## gas-phase reaction ZnMe(NEtMe) → ZnHMe + MeN=CHMe
transition-state theory on ωB97M(2)//PBE0-D3(BJ) results
remark: not checked against measurements
log10 of the first-order rate coefficient at the high-pressure limit, in s⁻¹, at 200 °C: -5.7
log10 of the first-order rate coefficient at the high-pressure limit, in s⁻¹, at 300 °C: -2.4
log10 of the first-order rate coefficient at the high-pressure limit, in s⁻¹, at 400 °C: 0.0

## a shorted capacitor of polar (Pca21) Hf0.5Zr0.5O2 (001) between Ti-ended TiN(111) electrodes, 8 cation planes thick, ordered alloy, rock-salt TiN strained to fit the film, abrupt single-domain model, polarization counted from cubic fluorite, with 1/2 N added for each outermost cation at its top interface, polarized away from the top interface
r2SCAN+rVV10 results
remark: not checked against measurements; the film became distorted at an interface; the reference film became distorted at an interface; includes any change in the interface's reconstruction
ΔE vs. the stoichiometric interface (ref. N$_{2}$, 0 K, uncorrected): -3.85 eV per N added

## WO3 (P21/c), interstitial As, with the pure elements as reservoirs
r2SCAN with HSE06 band edges results
remark: a lower state may be missing; not checked against measurements
ΔH$_{f}$ (E$_{F}$ = E$_{VBM}$ + E$_{g}$/2): -2.67 eV
stable charge state q at midgap E$_{F}$: 3 e

## gas-phase reaction Cu(acac)2 + AlH$_{3}$ → CuH(acac) + AlH$_{2}$(acac), acac: acetylacetonate
ωB97M-V//ωB97X-D3(BJ) results
remark: not checked against measurements; a far lower saddle may exist
transition-state enthalpy at 298 K (relative to the separated reactants, doublet path, step 1 of 2): -105.6 kJ/mol

## oxygen vacancy with incorporated sulfur near the interface between amorphous SiO$_{2}$ and the amorphous InGaZnO$_{4}$ beneath it, a-InGaZnO$_{4}$ side of interface 1, d = 0.8 Å
hybrid DFT (HSE06) results
remark: one site in one model; a lower structure may be missing; includes a wider rearrangement of the stack; an unsure charge correction; not checked against measurements
passivation reaction energy (negative if exothermic) exchanging atoms with orthorhombic S8 (Fermi level at mid-gap of amorphous InGaZnO4): -0.18 eV
reaction energy of defect + H$_{2}$S → passivated defect + H$_{2}$ (negative if exothermic), Fermi level at mid-gap of amorphous InGaZnO$_{4}$: 0.25 eV

## gas-phase reaction Al(CH3CH(CH2)CH3)2Br → AlH(CH3CH(CH2)CH3)Br + CH3C(CH2)CH3
transition-state theory on CCSD(T)//PBE0-D3(BJ) with Lindemann falloff results
remark: the same calculation in ωB97M-V missed its lab check on main-group rates
log10(k$_{uni}$/s⁻¹) at 300 °C, 100 Pa N$_{2}$ buffer gas: 2.1

## subsurface interstitial N under the Al-terminated θ-CuAl2(001) surface, the most weakly bound atom of an adsorbed layer of 5.5 N atoms/nm² (4 per cell), with the others left on the surface, most stable site up to 2.15 Å deep
r2SCAN+rVV10 on rescaled rev-vdW-DF2 geometries results
remark: the same calculation in rev-vdW-DF2 missed its lab check on pure metals; a whole plane shifted sideways, so it may depend on the slab's size
E − E(N on surface): 0.91 eV

## W$_{5}$Si$_{3}$ (I4/mcm, #140), interstitial tungsten ($\mathrm{W_{i}}$)
PBEsol + transition-state theory with r2SCAN vibrations results
remark: the same calculation in r2SCAN missed its lab check on diffusion in compounds; its lowest form is W on Si's site plus Si interstitial; a lower path may exist
log10 of the basal-plane defect diffusion coefficient in cm²/s at 300 °C: -19.6

## the gas-phase reaction Hf(NMe2)3(NEt2) → Hf(NMe2)3 + NEt2
a collision-limit estimate on ωB97M(2)//PBE0-D3(BJ) results
remark: not checked against measurements
upper-bound log10 k(p→∞) at 200 °C, with k in s⁻¹: -24.1
upper-bound log10 k(p→∞) at 300 °C, with k in s⁻¹: -16.4
upper-bound log10 k(p→∞) at 400 °C, with k in s⁻¹: -11.0

## gas-phase dissociation MeCp⁻ → C5H4⁻ (SMILES [C]1C=CC=C1) + CH3, parent molecule: methylcyclopentadienyl radical
ωB97M-V//ωB97X-D3(BJ) results
remark: not checked against measurements
reaction energy for dissociation at 0 K: 4.43 eV

## CH$_{2}$CH adsorbate on Co(0001)
optB88-vdW//rev-vdW-DF2 results
remark: the same calculation in rev-vdW-DF2 missed its lab check
ΔE$_{f}$ [CH$_{4}$(g)/H$_{2}$(g) reference]: 1.85 eV

## bare W(110), surface W atom (bonded to 10 W, and to N and F of the adsorbate; 0.1 Å above the adsorbate-free surface's top heavy atom; one of 2 alike) beside reacted NF3 (split into N (on W) and 3 × F (on W)), coverage 0.88 per nm²
r2SCAN ΔSCF on r2SCAN+rVV10 geometries results
remark: its lab check passed, but had no case like this; other products may be lower
W 4f7/2 core-electron binding energy (CEBE) from E$_{F}$ on a scale anchored to one measured line: 31.51 eV
W 4f7/2 binding energy shift relative to the substrate peak: 0.12 eV
initial-state contribution to the W 4f7/2 core-level shift relative to the substrate peak: 0.28 eV
screening component of the substrate-referenced tungsten 4f7/2 binding-energy shift: -0.16 eV

## epsilon-Cu$_{3}$Sn (Pmmn, #59), (001)-oriented top face, current direction [100], single-crystalline, specularity p = 0, a axis shorter than b
r2SCAN + a Boltzmann size-effect model results
remark: not checked against measurements; its bulk resistivity comes from a calculation that missed its lab check
film resistivity ρ at t = 5 nm, T = 295 K: 12.8 uOhm cm
film resistivity ρ at t = 10 nm, T = 295 K: 9.30 uOhm cm
film resistivity ρ at t = 20 nm, T = 295 K: 7.33 uOhm cm

## vapor-phase conversion of Rh(CH$_{2}$CHCH$_{2}$)(CO) into Rh(CH$_{2}$CHCH$_{2}$)(C$_{2}$H$_{5}$)I(CO) via CH$_{3}$CH$_{2}$I oxidative addition
ωB97X-D3(BJ) results
ΔS‡ (298 K, 1 bar, singlet path, vs. separated reactants): -189.6 J/(mol K)
zero-point vibrational energy contribution to the enthalpy of activation from separated reactants along the singlet path: 0.3 kJ/mol

## β-Si$_{3}$N$_{4}$(0001) with mixed OH/NH termination (6.0 and 6.0 groups per nm², respectively), reaction O-H* + MoCl5 → O-MoCl4* + HCl at a full inhibitor layer of (dimethylamino)trimethylsilane (bound by SiMe3(NMe2) + H* → SiC3H9* + C2H7N; 2.0 per nm²), less one molecule per cell,, simulation cell cross-section 1.50 nm²
r2SCAN+rVV10 results
remark: not checked against measurements; the slab has a lower form
energy of the adsorbed products relative to the separated reactants: -0.85 eV
ΔE$_{rxn}$ (separated reactants → separated products): -0.63 eV

## Ruddlesden-Popper Ba3Zr2O7, stress-free, space group I4/mmm, the ideal Ruddlesden-Popper cell's axes a ≤ b
r2SCAN+rVV10 results
remark: functionals give different space groups
cell parameter a: 4.191 Å
b: 4.191 Å
lattice parameter c: 21.789 Å
V/f.u.: 191.40 Å³